Calculated properties

We ran harmonic transition-state theory on r²SCAN+rVV10//rev-vdW-DF2 on H abstraction from CH3CH2OH* to give CH3CH2O* and H* on Mo(110) bearing 1.7 PhEt per nm² (1.75 nm² cell, PhEt: ethylbenzene) (remark: the same calculation in rev-vdW-DF2 missed its lab check on clean surfaces' barriers; the search may have missed a lower arrangement of the layer; any barrier to entering the layer is left out) and found that its log10 of the reactive sticking probability at 300 °C, assuming no blocking by the layer is 0.0.
We ran harmonic transition-state theory on r²SCAN+rVV10//rev-vdW-DF2 on the reaction Ru(acac)2(CO)2* → Ru(acac)2(CO)* + CO* on Ru(0001) precovered with 5.0 O per nm² (1.59 nm² cell, acac: acetylacetonate) (remark: the same calculation in rev-vdW-DF2 missed its lab check on clean surfaces' barriers; any barrier to entering the layer is left out; may be too fast, as any rise to the separated fragments isn't counted) and found that its log10 of the reactive sticking probability at 300 °C, assuming no blocking by the layer is 0.0.
When CH3OH(ads) → CH3(ads) + OH(ads) on F-covered Ir(211), initial F coverage 12.8 atoms nm⁻² (A = 1.09 nm²) is calculated with harmonic transition-state theory on r²SCAN+rVV10//rev-vdW-DF2 (remark: the same calculation in rev-vdW-DF2 missed its lab check on clean surfaces' barriers; the barrier may be far too high, as the path may not begin at the reactant's lowest pose; any barrier to entering the layer is left out), the log10 of the reactive sticking probability at 300 °C, assuming no blocking by the layer is -7.3.
When CH3CH(CH3)OH* dissociation to CH3CH(CH2)OH* and H* on Rh(111) with 1.9 preadsorbed methylcyclopentadienyl groups per nm² (A = 1.57 nm²) is calculated with harmonic transition-state theory on r²SCAN+rVV10//rev-vdW-DF2 (remark: the same calculation in rev-vdW-DF2 missed its lab check on clean surfaces' barriers; any barrier to entering the layer is left out; the slab's lower magnetic state isn't used; may be too fast, as any rise to the separated fragments isn't counted), the log10 of the reactive sticking probability at 300 °C, assuming no blocking by the layer is -1.5.